Computed values

Calculations on Si-Ge bond oxidation in an aqueous medium with HO2⁻ as the oxidant (SiGe represented by a Si(GeH3)(OH)2-GeH3 cluster) (reactants plus 6 explicit H2O, etchant conc. 1 M, multistep oxidative route) with ωB97M-V/C-PCM//B3LYP-D4 (remark: this method missed its lab check) yield a Gibbs free energy of association of the separated reactants into the reactant complex at 25 °C of -19.1 kJ mol⁻¹, a first transition-state free energy referenced to the reactants at infinite separation (silicon–oxygen bond formation, 25 °C) of 11.0 kJ mol⁻¹, a Gibbs energy of the addition intermediate at 25 °C measured from the isolated reactants of -14.5 kJ mol⁻¹, a TS2 free energy at 25 °C referenced to infinitely separated reactants (Ge-O bond making, Si-Ge and O-O bond breaking, H transfer) of 5.3 kJ mol⁻¹ and a ΔG of the product complex vs. separated reactants (25 °C) of -474.1 kJ mol⁻¹. Calculations on Si–Si bond rupture in aqueous medium with OH⁻ as the etching species (silicon represented by the cluster SiH(SiH3)2–SiH3) (+1 explicit H2O, [etchant] = 1 M, associative route) with DLPNO-CCSD(T)/CBS//B3LYP-D4 plus ωB97M-V/SMD solvation (remark: this method missed its lab check; with so few waters the separated reactants lie too high, so the etchant seems too reactive) yield a Gibbs free energy of association of the separated reactants into the reactant complex at 25 °C of 29.0 kJ mol⁻¹, a first transition-state free energy referenced to the reactants at infinite separation (silicon–oxygen bond formation, 25 °C) of 39.9 kJ mol⁻¹, a ΔG(INT1, adduct) at 25 °C relative to separated reactants of 15.1 kJ mol⁻¹, a free energy of the second transition state (Si–Si bond breaking) with respect to the isolated reactants at 25 °C of 31.4 kJ mol⁻¹, a ΔG(IM2) relative to isolated reactants (bond cleaved, new group on central atom, T = 25 °C) of 22.8 kJ mol⁻¹ and a ΔG‡ for H transfer via TS3 measured from the separated reactants at 25 °C of 26.1 kJ mol⁻¹. Calculations on the aqueous cleavage of the Ti-N bond of Ti(OOH)(OH)2-NHTi(OH)3 (a cluster model of titanium nitride in peroxide) by HCl (1 M pre-complexed etchant, +3 explicit H2O, new metal-ligand bond forms first) with ωB97M-V/SMD//B3LYP-D4 (remark: this method missed its lab check; includes the metal's uptake of water; the metal may hold too few waters; forms with a further bridge, which can be much lower, were left out) yield a Gibbs free energy of association of the separated reactants into the reactant complex at 25 °C of -64.0 kJ mol⁻¹, a first transition-state free energy referenced to the reactants at infinite separation (titanium–chlorine bond formation, 25 °C) of -31.1 kJ mol⁻¹, a Gibbs free energy of the intermediate (bond intact, new non-water ligand on the metal) relative to the separated reactants at 25 °C of -38.3 kJ mol⁻¹ and a ΔG of the product complex vs. separated reactants (25 °C) of -120.2 kJ mol⁻¹. Calculations on Mo–O bond cleavage in MoO2(OH)-OMoO2OH (a cluster model of MoO3) by HF2⁻ in aqueous solution (no extra explicit H2O, [etchant] = 1 M, pathway where the new group coordinates to the metal first) with r²SCAN-D4/SMD//B3LYP-D4 (remark: this method missed its lab check; includes the metal's uptake of water; the metal may hold too few waters; with so few waters the separated reactants lie too high, so the etchant seems too reactive; forms with a further bridge, which can be much lower, were left out) yield a Gibbs free energy of association of the separated reactants into the reactant complex at 25 °C of -34.2 kJ mol⁻¹, a first transition-state free energy referenced to the reactants at infinite separation (molybdenum–fluorine bond formation, 25 °C) of -21.7 kJ mol⁻¹, a Gibbs free energy of the intermediate (bond intact, new non-water ligand on the metal) relative to the separated reactants at 25 °C of -38.4 kJ mol⁻¹, a Gibbs energy of the second transition state relative to the separated reactants (Mo-F forms, Mo-O breaks and H transfer, 25 °C) of -33.6 kJ/mol and a ΔG of the product complex vs. separated reactants (25 °C) of -45.1 kJ mol⁻¹. With DLPNO-CCSD(T)/CBS//B3LYP-D4 plus ωB97M-V/SMD solvation, we obtain for acid hydrolysis of the Si–O bond in the low-k organosilicate cluster model Si(CH3)(OH)2-OSiH3 by aqueous H3O⁺ (with 2 extra explicit water molecules and 1 M etchant, via an associative route) (remark: this method missed its lab check; probably too high, as the hydronium must stay beside the bond) a Gibbs free energy of association of the separated reactants into the reactant complex at 25 °C of 25.3 kJ mol⁻¹, a relative Gibbs energy of TS1 (Si-O bond forming and H transfer, 25 °C, separated reactants taken as zero) of 82.6 kJ mol⁻¹, a Gibbs energy of the addition intermediate at 25 °C measured from the isolated reactants of 75.6 kJ mol⁻¹, a relative Gibbs energy of TS2 (Si-O cleavage and H transfer, 25 °C, separated reactants = 0) of 92.3 kJ mol⁻¹ and a ΔG of the product complex vs. separated reactants (25 °C) of 48.5 kJ mol⁻¹. Calculations on OH⁻-mediated Si–N bond breaking in the Si(NH2)3-NH2 cluster model of silicon nitride in water (+1 explicit H2O, [etchant] = 1 M, associative route) with ωB97M-V/C-PCM//B3LYP-D4 (remark: this method missed its lab check; a structure keeps a stray imaginary mode; with so few waters the separated reactants lie too high, so the etchant seems too reactive) yield a Gibbs free energy of association of the separated reactants into the reactant complex at 25 °C of 29.7 kJ mol⁻¹. With r²SCAN-D4/SMD//B3LYP-D4, we obtain for acid hydrolysis of the B-O bond in B(OH)2-OSi(OH)3 (a borosilicate glass cluster model) with H3O⁺ in aqueous solution (with 4 extra explicit water molecules and 1 M etchant, via an associative route) (remark: this method missed its lab check; probably too high, as the hydronium must stay beside the bond) a Gibbs free energy of association of the separated reactants into the reactant complex at 25 °C of 19.6 kJ mol⁻¹, a first transition-state free energy referenced to the reactants at infinite separation (boron–oxygen bond formation, 25 °C) of 51.9 kJ mol⁻¹, a ΔG(INT1, adduct) at 25 °C relative to separated reactants of 39.0 kJ mol⁻¹, a Gibbs free energy of the second intermediate (adduct) relative to the separated reactants at 25 °C of 54.8 kJ mol⁻¹, a ΔG‡ for B-O cleavage with H transfer via TS3 measured from the separated reactants at 25 °C of 56.6 kJ mol⁻¹ and a ΔG of the product complex vs. separated reactants (25 °C) of 22.1 kJ mol⁻¹. Calculations on the aqueous oxidation of the Si-Si bond of SiH(SiH3)(OH)-SiH3 (a silicon cluster model) by peracetic acid with HF (extra explicit H2O: 3, etchant: 1 M and preassociated, oxidation: multistep) with ωB97M-V/C-PCM//B3LYP-D4 (remark: this method missed its lab check) yield a Gibbs free energy of association of the separated reactants into the reactant complex at 25 °C of 19.2 kJ mol⁻¹, a relative Gibbs energy of TS1 (Si-O bond forming and H transfer, 25 °C, separated reactants taken as zero) of 64.4 kJ mol⁻¹, a Gibbs energy of the addition intermediate at 25 °C measured from the isolated reactants of 62.9 kJ mol⁻¹, a Gibbs energy at 25 °C of the second activated complex (formation of Si–O, scission of Si–Si and O–O, transfer of hydrogen) taking the separated reactants as zero of 85.9 kJ mol⁻¹ and a ΔG of the product complex vs. separated reactants (25 °C) of -515.9 kJ mol⁻¹. With ωB97M-V/SMD//B3LYP-D4, we obtain for the aqueous cleavage of the B-O bond of B(OH)F-OSi(OH)3 (a cluster model of borosilicate glass) by HO2⁻ (keeping its O-O bond) (3 further explicit waters, etchant at 1 mol/L, associative path) (remark: this method missed its lab check) a Gibbs free energy of association of the separated reactants into the reactant complex at 25 °C of -23.2 kJ mol⁻¹, a relative Gibbs energy of TS1 (B-O bond forming and H transfer, 25 °C, separated reactants taken as zero) of -8.1 kJ mol⁻¹, a Gibbs energy of the addition intermediate at 25 °C measured from the isolated reactants of -72.4 kJ mol⁻¹, a ΔG of TS2 vs. separated reactants (B–O cleavage, 25 °C) of 8.5 kJ mol⁻¹ and a ΔG of the product complex vs. separated reactants (25 °C) of -59.3 kJ mol⁻¹. Calculations on the attack of H3PO4 on SiF3-OTi(OH)3 (a cluster representing titanium silicate) that breaks the Si–O bond in water (with 3 extra explicit water molecules and 1 M etchant, via an associative route) with ωB97M-V/SMD//B3LYP-D4 (remark: this method missed its lab check; includes the metal's uptake of water; the metal may hold too few waters; forms with a further bridge, which can be much lower, were left out) yield a Gibbs free energy of association of the separated reactants into the reactant complex at 25 °C of -9.4 kJ mol⁻¹, a first transition-state free energy referenced to the reactants at infinite separation (silicon–oxygen bond formation, 25 °C) of 8.4 kJ mol⁻¹, a ΔG(INT1, adduct) at 25 °C relative to separated reactants of -14.6 kJ mol⁻¹, a ΔG(separated reactants → TS2) at 25 °C with 2 H transfers in TS2 of 23.7 kJ mol⁻¹, a Gibbs free energy of the second intermediate (adduct) relative to the separated reactants at 25 °C of 8.1 kJ mol⁻¹ and a ΔG of the product complex vs. separated reactants (25 °C) of 9.7 kJ mol⁻¹. With ωB97M-V/C-PCM//B3LYP-D4, we obtain for zinc–oxygen bond breaking in Zn(OH)(H2O)2–OZn(OH)(H2O)2 on reaction with H2SO4 in water (cluster model of an oxide of indium, gallium, zinc or tin, for example IGZO or ITO) (1 M pre-complexed etchant, +3 explicit H2O, new metal-ligand bond forms first) (remark: this method missed its lab check; includes the metal's uptake of water; the metal may hold too few waters; forms with a further bridge, which can be much lower, were left out) a Gibbs free energy of association of the separated reactants into the reactant complex at 25 °C of -136.3 kJ mol⁻¹, a first transition-state free energy referenced to the reactants at infinite separation (zinc–oxygen bond formation, 25 °C) of -132.6 kJ mol⁻¹, a ΔG of TS2 vs. separated reactants (Zn–O cleavage, 25 °C) of -115.7 kJ mol⁻¹ and a ΔG of the product complex vs. separated reactants (25 °C) of -124.3 kJ mol⁻¹. Calculations on the aqueous cleavage of the Si-C bond of SiF3-CH=CH2 (a cluster model of a low-k film, as made or after a plasma) by F⁻ (3 further explicit waters, etchant at 1 mol/L, associative path) with DLPNO-CCSD(T)/CBS//B3LYP-D4 plus ωB97M-V/SMD solvation (remark: this method missed its lab check) yield a Gibbs free energy of association of the separated reactants into the reactant complex at 25 °C of 34.2 kJ mol⁻¹, a ΔG(INT1, adduct) at 25 °C relative to separated reactants of -14.0 kJ mol⁻¹, a ΔG_TS2 relative to the free reactants (Si-O bond forming, T = 25 °C) of 11.6 kJ mol⁻¹, a Gibbs free energy of the second intermediate (adduct) relative to the separated reactants at 25 °C of 11.5 kJ mol⁻¹, a third-transition-state Gibbs energy measured from the separated reactants, for breaking of the Si-C bond and transfer of H, 25 °C of 108.8 kJ mol⁻¹ and a ΔG of the product complex vs. separated reactants (25 °C) of -110.8 kJ mol⁻¹. Calculations on the wet-etch reaction in which HF in water breaks the Si-Si bond of silicon modeled as a SiF3-SiH2SiH3 cluster (with 3 extra explicit water molecules and 1 M etchant, via an associative route) with DLPNO-CCSD(T)/CBS//B3LYP-D4 plus ωB97M-V/SMD solvation (remark: this method missed its lab check) yield a Gibbs free energy of association of the separated reactants into the reactant complex at 25 °C of 26.8 kJ mol⁻¹, a ΔG‡(TS1) relative to separated reactants (Si–F formation + 2 H transfers, 25 °C) of 33.4 kJ mol⁻¹, a Gibbs energy of the addition intermediate at 25 °C measured from the isolated reactants of 13.0 kJ mol⁻¹, a free energy of the second transition state (Si–Si bond breaking with hydrogen transfer) with respect to the isolated reactants at 25 °C of 99.1 kJ mol⁻¹ and a ΔG of the product complex vs. separated reactants (25 °C) of -97.2 kJ mol⁻¹. With r²SCAN-D4/SMD//B3LYP-D4, we obtain for Ge-Si bond oxidation in an aqueous medium with HO2⁻ as the oxidant (SiGe represented by a Ge(SiH3)(OH)F-SiH3 cluster) (reactants plus 3 explicit H2O, etchant conc. 1 M, multistep oxidative route) (remark: this method missed its lab check) a Gibbs free energy of association of the separated reactants into the reactant complex at 25 °C of -8.2 kJ mol⁻¹, a Gibbs free energy change from the isolated reactants to the first intermediate, in which the bond remains intact, at 25 °C of -15.7 kJ mol⁻¹, a ΔG(INT2) vs. separated reactants (bond broken, site left vacant, 25 °C) of -22.7 kJ mol⁻¹, a Gibbs energy of the third transition state relative to the separated reactants (Ge-O forms, O-O breaks and H transfer, 25 °C) of -18.1 kJ/mol and a ΔG of the product complex vs. separated reactants (25 °C) of -481.9 kJ mol⁻¹. Calculations on HF2⁻-mediated Si–N bond breaking in the Si(OH)3-NHSiH3 cluster model of silicon nitride in water (with 6 extra explicit water molecules and 1 M etchant, via an associative route) with ωB97M-V/C-PCM//B3LYP-D4 (remark: this method missed its lab check) yield a Gibbs free energy of association of the separated reactants into the reactant complex at 25 °C of 20.3 kJ mol⁻¹, a first transition-state free energy referenced to the reactants at infinite separation (silicon–fluorine bond formation, 25 °C) of 59.6 kJ mol⁻¹, a Gibbs energy of the addition intermediate at 25 °C measured from the isolated reactants of 2.5 kJ mol⁻¹, a ΔG of TS2 vs. separated reactants (Si–N cleavage, 25 °C) of 6.5 kJ mol⁻¹ and a ΔG of the product complex vs. separated reactants (25 °C) of -25.7 kJ mol⁻¹. Calculations on the aqueous cleavage of the Si-O bond of Si-OH at a corner of the cube Si8O12, whose other corners bear H (a cluster model of SiO2) by HF2⁻ (with 3 extra explicit water molecules and 1 M etchant, via an associative route) with ωB97M-V/SMD//B3LYP-D4 (remark: this method missed its lab check) yield a Gibbs free energy of association of the separated reactants into the reactant complex at 25 °C of 25.3 kJ mol⁻¹, a first transition-state free energy referenced to the reactants at infinite separation (silicon–fluorine bond formation, 25 °C) of 52.3 kJ mol⁻¹, a ΔG(INT1, adduct) at 25 °C relative to separated reactants of 34.9 kJ mol⁻¹, a ΔG(separated reactants → TS2) at 25 °C with 2 H transfers in TS2 of 57.6 kJ mol⁻¹, a Gibbs free energy of the second intermediate (adduct) relative to the separated reactants at 25 °C of 44.0 kJ mol⁻¹ and a ΔG(TS3, Si–O cleavage) vs. separated reactants at 25 °C of 53.2 kJ mol⁻¹. With ωB97M-V/C-PCM//B3LYP-D4, we obtain for the cleavage of the Al–As bond by HCl in water for the AlCl2(H2O)-AsH2 cluster model of AlAs (1 M pre-complexed etchant, +3 explicit H2O, new metal-ligand bond forms first) (remark: this method missed its lab check; includes the metal's uptake of water; the metal may hold too few waters) a Gibbs free energy of association of the separated reactants into the reactant complex at 25 °C of 2.3 kJ mol⁻¹, a Gibbs free energy of the first transition state (H transfer) relative to the separated reactants at 25 °C of 29.6 kJ mol⁻¹, a Gibbs energy of the first intermediate relative to the separated reactants, with the bond whole and no new group other than water on the metal, 25 °C of -88.9 kJ mol⁻¹, a ΔG_TS2 relative to the free reactants (Al-Cl bond forming, T = 25 °C) of -43.3 kJ mol⁻¹, a Gibbs free energy change at 25 °C from the separated reactants to the second intermediate, with the bond intact and a new non-water ligand on the metal center of -82.8 kJ mol⁻¹ and a ΔG of the product complex vs. separated reactants (25 °C) of -95.3 kJ mol⁻¹. Calculations on the cleavage of the Ga–O bond by HF in water for the Ga(OH)F(H2O)-OGa(OH)2(H2O) cluster model of Ga2O3 (3 additional explicit waters, etchant concentration 1 mol/L, via initial coordination of the entering group to the metal) with r²SCAN-D4/SMD//B3LYP-D4 (remark: this method missed its lab check; includes the metal's uptake of water; the metal may hold too few waters; forms with a further bridge, which can be much lower, were left out) yield a Gibbs free energy of association of the separated reactants into the reactant complex at 25 °C of -40.7 kJ mol⁻¹, a relative Gibbs energy of TS1 (Ga-F bond forming and H transfer, 25 °C, separated reactants taken as zero) of -6.5 kJ mol⁻¹ and a ΔG of the product complex vs. separated reactants (25 °C) of -38.8 kJ mol⁻¹. Calculations on Sn–O bond cleavage in the tin silicate cluster model SnF3–OSi(OH)3 by HF with H3O⁺ in aqueous solution (1 M pre-complexed etchant, +3 explicit H2O, new metal-ligand bond forms first) with PBE0-D3(BJ)/SMD//B3LYP-D4 (remark: this method missed its lab check; includes the metal's uptake of water; the metal may hold too few waters; forms with a further bridge, which can be much lower, were left out) yield a Gibbs free energy of association of the separated reactants into the reactant complex at 25 °C of -72.7 kJ mol⁻¹, a relative Gibbs energy of TS1 (Sn-F bond forming and H transfer, 25 °C, separated reactants taken as zero) of -27.9 kJ mol⁻¹, a G_rel of the 1st intermediate (intact bond, new metal-bound group other than H2O, T = 25 °C, referenced to separated reactants) of -89.7 kJ mol⁻¹, a Gibbs free energy change at 25 °C from the separated reactants to the second intermediate, with the bond intact and a new non-water ligand on the metal center of -84.6 kJ mol⁻¹, a ΔG(TS3, Sn–O cleavage) vs. separated reactants at 25 °C of -49.1 kJ mol⁻¹ and a ΔG of the product complex vs. separated reactants (25 °C) of -96.2 kJ mol⁻¹. With ωB97M-V/SMD//B3LYP-D4, we obtain for the aqueous cleavage of the Si-O bond of Si(CH3)(OH)2-OSiH3 (a cluster model of a low-k organosilicate) by HF (1 further explicit water, etchant at 1 mol/L, associative path) (remark: this method missed its lab check) a Gibbs free energy of association of the separated reactants into the reactant complex at 25 °C of 20.2 kJ mol⁻¹, a ΔG‡(TS1) relative to separated reactants (Si–F formation + 2 H transfers, 25 °C) of 86.2 kJ mol⁻¹, a Gibbs energy of the addition intermediate at 25 °C measured from the isolated reactants of 56.9 kJ mol⁻¹, a G(TS2) − ΣG(isolated reactants) for Si–O bond breaking with 2 H transfers at 25 °C of 79.2 kJ mol⁻¹ and a ΔG of the product complex vs. separated reactants (25 °C) of 4.8 kJ mol⁻¹. With r²SCAN-D4/SMD//B3LYP-D4, we obtain for the aqueous cleavage of the Si-O bond of Si(OH)3-OSi(CH3)3 (a cluster model of a silylated oxide or low-k film) by HF (with 3 extra explicit water molecules and 1 M etchant, via an associative route) (remark: this method missed its lab check) a Gibbs free energy of association of the separated reactants into the reactant complex at 25 °C of 10.0 kJ mol⁻¹, a ΔG‡(TS1) relative to separated reactants (Si–F formation + 2 H transfers, 25 °C) of 53.6 kJ mol⁻¹, a ΔG(INT1, adduct) at 25 °C relative to separated reactants of 45.2 kJ mol⁻¹, a Gibbs free energy of the second intermediate (adduct) relative to the separated reactants at 25 °C of 34.4 kJ mol⁻¹, a ΔG(TS3, Si–O cleavage) vs. separated reactants at 25 °C of 41.8 kJ mol⁻¹ and a ΔG of the product complex vs. separated reactants (25 °C) of 8.9 kJ mol⁻¹. With PBE0-D3(BJ)/SMD//B3LYP-D4, we obtain for H2O2-mediated oxidation of the silicon model compound Si(SiH3)3–H at the Si–H bond in aqueous solution (reactants plus 4 explicit H2O, etchant conc. 1 M, multistep oxidative route) (remark: this method missed its lab check) a Gibbs free energy of association of the separated reactants into the reactant complex at 25 °C of 28.0 kJ mol⁻¹, a relative Gibbs energy of TS1 (Si-O bond forming and H transfer, 25 °C, separated reactants taken as zero) of 106.8 kJ mol⁻¹, a Gibbs energy of the addition intermediate at 25 °C measured from the isolated reactants of 101.7 kJ mol⁻¹, a Gibbs free energy change from the free reactants to the second transition state (H–O bond forms as the Si–H and O–O bonds break) at 25 °C of 131.2 kJ mol⁻¹ and a ΔG of the product complex vs. separated reactants (25 °C) of -376.4 kJ mol⁻¹. With DLPNO-CCSD(T)/CBS//B3LYP-D4 plus ωB97M-V/SMD solvation, we obtain for water attack on B(OH)2–OSi(OH)3 with B–O bond rupture in the aqueous phase (molecular model of borosilicate glass) (without additional explicit water molecules, etchant 1 mol L⁻¹, direct path (no adduct)) (remark: this method missed its lab check) a Gibbs free energy of association of the separated reactants into the reactant complex at 25 °C of 10.5 kJ mol⁻¹, a Gibbs free energy of the TS relative to separated reactants, B-O formation with B-O cleavage and H transfer, at 25 °C of 149.3 kJ mol⁻¹ and a ΔG of the product complex vs. separated reactants (25 °C) of 9.0 kJ mol⁻¹. With LC-ωPBE-D3(BJ)/SMD//B3LYP-D4, we obtain for the aqueous cleavage of the Si-O bond of SiF-O at a corner of the cube Si8O12, whose other corners bear H (a cluster model of SiO2) by OH⁻ (with 3 extra explicit water molecules and 1 M etchant, via an associative route) (remark: this method missed its lab check) a Gibbs free energy of association of the separated reactants into the reactant complex at 25 °C of 40.4 kJ mol⁻¹, a first transition-state free energy referenced to the reactants at infinite separation (silicon–oxygen bond formation, 25 °C) of 60.8 kJ mol⁻¹, a Gibbs energy of the addition intermediate at 25 °C measured from the isolated reactants of -29.5 kJ mol⁻¹, a ΔG of TS2 vs. separated reactants (Si–O cleavage, 25 °C) of 13.0 kJ mol⁻¹ and a ΔG of the product complex vs. separated reactants (25 °C) of -30.1 kJ mol⁻¹. With LC-ωPBE-D3(BJ)/SMD//B3LYP-D4, we obtain for the aqueous oxidation of the SiH-Si back bond at a corner site of an H-capped Si10 cluster modelling silicon (111), by H2O2 with HCl (one-step oxidation by 1 molar preassociated etchant with 3 added explicit waters) (remark: this method missed its lab check) a Gibbs free energy of association of the separated reactants into the reactant complex at 25 °C of 28.0 kJ mol⁻¹, a TS free energy vs. isolated reactants (2 new Si-O bonds, Si-Si and O-O cleaved, 2 H transfers) at 25 °C of 149.9 kJ mol⁻¹ and a ΔG of the product complex vs. separated reactants (25 °C) of -435.4 kJ mol⁻¹. With r²SCAN-D4/SMD//B3LYP-D4, we obtain for HF2⁻-mediated Si–O bond scission in aqueous SiF3-OGa(OH)2(H2O) (a molecular model of gallium silicate) (with 3 extra explicit water molecules and 1 M etchant, via an associative route) (remark: this method missed its lab check; includes the metal's uptake of water; the metal may hold too few waters; forms with a further bridge, which can be much lower, were left out) a Gibbs free energy of association of the separated reactants into the reactant complex at 25 °C of -20.7 kJ mol⁻¹, a relative Gibbs energy of TS1 (Si-F bond forming and H transfer, 25 °C, separated reactants taken as zero) of -11.2 kJ mol⁻¹, a ΔG(INT1, adduct) at 25 °C relative to separated reactants of -42.7 kJ mol⁻¹, a Gibbs free energy of the second intermediate (adduct) relative to the separated reactants at 25 °C of -40.9 kJ mol⁻¹, a ΔG(25 °C) for separated reactants → TS3 (H transfer accompanying Si–F formation) of -26.5 kJ mol⁻¹ and a relative Gibbs energy of intermediate 3 (adduct, 25 °C, separated reactants = 0) of -72.6 kJ mol⁻¹. Calculations on the aqueous oxidation of the Si-Si bond of SiH2(NH2)-SiH3 (a cluster model of silicon-rich nitride) by H2O2 (reactants plus 3 explicit H2O, etchant conc. 1 M, multistep oxidative route) with ωB97M-V/SMD//B3LYP-D4 (remark: this method missed its lab check) yield a Gibbs free energy of association of the separated reactants into the reactant complex at 25 °C of 19.4 kJ mol⁻¹, a Gibbs free energy change from the isolated reactants to the first intermediate, in which the bond remains intact, at 25 °C of 48.9 kJ mol⁻¹, a ΔG(TS2) relative to separated reactants at 25 °C, Si–O forms and Si–O breaks of 61.1 kJ mol⁻¹, a Gibbs free energy of the second intermediate (adduct) relative to the separated reactants at 25 °C of -16.1 kJ mol⁻¹ and a ΔG of the product complex vs. separated reactants (25 °C) of -545.7 kJ mol⁻¹. With LC-ωPBE-D3(BJ)/SMD//B3LYP-D4, we obtain for the aqueous scission of the scandium–nitrogen bond in ScCl2(H2O)-NHSc(OH)2(H2O) (a molecular model for ScN) by HF in the presence of H3O⁺ (1 M pre-complexed etchant, +3 explicit H2O, new metal-ligand bond forms first) (remark: this method missed its lab check; includes the metal's uptake of water; the metal may hold too few waters; forms with a further bridge, which can be much lower, were left out) a Gibbs free energy of association of the separated reactants into the reactant complex at 25 °C of -167.6 kJ mol⁻¹, a first transition-state free energy referenced to the reactants at infinite separation (scandium–fluorine bond formation, 25 °C) of -133.7 kJ mol⁻¹, a Gibbs free energy of the intermediate (bond intact, new non-water ligand on the metal) relative to the separated reactants at 25 °C of -195.4 kJ mol⁻¹ and a ΔG of the product complex vs. separated reactants (25 °C) of -265.2 kJ mol⁻¹. With ωB97M-V/SMD//B3LYP-D4, we obtain for the aqueous oxidation of the Si-Si bond of Si(OH)F-Si on an edge of a ten-atom cage cut from silicon and capped with H, as on a (100) face (a cluster model of silicon) by H2O2 with HCl (3 further explicit waters, etchant at 1 mol/L, its parts already together, multistep oxidation) (remark: this method missed its lab check) a Gibbs free energy of association of the separated reactants into the reactant complex at 25 °C of 14.2 kJ mol⁻¹, a Gibbs energy of the addition intermediate at 25 °C measured from the isolated reactants of 53.0 kJ mol⁻¹, a Gibbs free energy of TS2 (Si–O bond formation, Si–Si and O–O bond cleavage, 2 H transfers) relative to the separated reactants at 25 °C of 70.3 kJ mol⁻¹ and a ΔG of the product complex vs. separated reactants (25 °C) of -517.0 kJ mol⁻¹. With ωB97M-V/C-PCM//B3LYP-D4, we obtain for the aqueous cleavage of the Ta-O bond of TaO(OH)2-OTaO(OH)2 (a cluster model of Ta2O5) by water (2 further explicit waters, in pure water, hydrolysis) (remark: this method missed its lab check; includes the metal's uptake of water; the metal may hold too few waters; forms with a further bridge, which can be much lower, were left out) a Gibbs free energy of association of the separated reactants into the reactant complex at 25 °C of -106.4 kJ mol⁻¹ and a ΔG of the product complex vs. separated reactants (25 °C) of -34.4 kJ mol⁻¹. Calculations on the aqueous cleavage of the Si-H bond of Si(GeH3)3-H (a cluster model of SiGe) by HF2⁻ with NH4⁺ (3 further explicit waters, etchant at 1 mol/L, its parts already together, associative path) with ωB97M-V/SMD//B3LYP-D4 (remark: this method missed its lab check) yield a Gibbs free energy of association of the separated reactants into the reactant complex at 25 °C of 24.3 kJ mol⁻¹, a Gibbs energy of the addition intermediate at 25 °C measured from the isolated reactants of 66.7 kJ mol⁻¹, a free energy of the second transition state (Si–H bond breaking and hydrogen transfer) with respect to the isolated reactants at 25 °C of 88.7 kJ mol⁻¹ and a ΔG of the product complex vs. separated reactants (25 °C) of -32.6 kJ mol⁻¹. With r²SCAN-D4/SMD//B3LYP-D4, we obtain for the aqueous cleavage of the Ti-N bond of Ti(OH)3-NHTi(OH)3 (a cluster model of the oxidised surface of a nitride of Ti) by two HF (1 M pre-complexed etchant, +3 explicit H2O, new metal-ligand bond forms first) (remark: this method missed its lab check; includes the metal's uptake of water; the metal may hold too few waters; forms with a further bridge, which can be much lower, were left out) a Gibbs free energy of association of the separated reactants into the reactant complex at 25 °C of -54.5 kJ mol⁻¹, a Gibbs free energy change at 25 °C from the separated reactants to the second intermediate, with the bond intact and a new non-water ligand on the metal center of -111.6 kJ mol⁻¹ and a ΔG(TS3, Ti–N cleavage) vs. separated reactants at 25 °C of -79.8 kJ mol⁻¹.